Calculated properties

Ge3C (P3m1) was studied in HSE, where its DOS near EF (about ±0.2 eV) equals 0.146 states/eV per atom. orthorhombic Ti₃Fe (Immm, #71) was studied in vdW-DF2, where its DOS near EF (about ±0.2 eV) equals 1.177 states/eV per atom and its Fermi velocity averaged over the Fermi surface equals 2.260 10⁵ m/s. trigonal Sc₂GaN₃ (P3̄m1, #164) ((0001) biaxial strain, ε = +1%) was studied in CHGNet 0.3.0 (machine-learned potential), where its atomic volume equals 11 Å³ per atom. trigonal HfV₂S₂Se₄ (P3m1, #156) was studied in rVV10 (remark: without LO-TO splitting), where its top zone-centre optical mode equals 325 cm^-1.